(110)-oriented zinc-blende HgSe surface [F-43m], thickness t = 11.1 Å by PBE → electron affinity χ 5.01 eV
In2O3 [Pbcn], (010) surface, 8.4 Å film by PBEsol → electron affinity χ 6.00 eV; vs lab value: In2O3 (Ia-3): electron affinity 4.5 eV
(010)-oriented GeSi<sub>2</sub>N<sub>4</sub> surface [P2<sub>1</sub>/m], thickness t = 4.4 Å by revPBE+D3 → electron affinity χ 5.04 eV
cadmium zinc telluride (Cd<sub>2</sub>ZnTe<sub>3</sub>) [P3m1], (11-20) face, thickness t = 6.9 Å by LDA → electron affinity χ 4.05 eV
As2Sb2SeS5, sheet by HSE06@PBE (remark: doubtful) → electron affinity χ 4.50 eV
HfO2 [P42/nmc], (100) surface, 9.0 Å film by PBE → electron affinity χ 1.95 eV; vs lab value: HfO2 (phase not stated): electron affinity 2.5 eV
ramsdellite MnO2 [Pnma], (001) surface, 6.9 Å film by PBEsol (remark: not the ground state) → electron affinity χ 6.07 eV; vs lab value: MnO2 (β, P42/mnm): electron affinity 5.29 eV (pyrolytic, high vacuum after heat treatment)
nadorite (PbSbO<sub>2</sub>Cl), (100) face, thickness t = 8.5 Å by HSE06 → electron affinity χ 4.23 eV
Na3LiI4 [R-3m], (10-10) surface, 3.9 Å film by WC → electron affinity χ 2.18 eV
lead oxide (PbO) [Pmn2<sub>1</sub>], sheet, 4L by PBE+D3(BJ) → electron affinity χ 2.71 eV
MnBi<sub>2</sub>Se<sub>2</sub>Te<sub>2</sub> [R3m], sheet, 1L by LDA (remark: doubtful) → electron affinity χ 4.10 eV
B6As [R-3m], (0001) surface, 7.9 Å film by PBEsol → electron affinity χ 4.27 eV